PBEsol gives Zn replacing Cu (ZnCu) (9-fold site) in Sc3Cu4Sn2 (space group P31m) (1 in 12) an energy of substitution of -0.4 eV.
MACE-MPA-0 (machine-learned potential) gives Ga substituting for In (site 1 of 2) in In3AlP4 (space group I-42m) (1 in 12) an energy of substitution of -0.3 eV.